r²SCAN gives CdBeSe2 [Pmc2_1, no. 26] (at 600 K) a percentage ratio of third-order to harmonic forces under classical thermal sampling of 29, a percentage contribution of four-phonon processes to the scattering of heat-carrying phonons of 19 and a Wigner coherence term as a percentage of total κL of 3.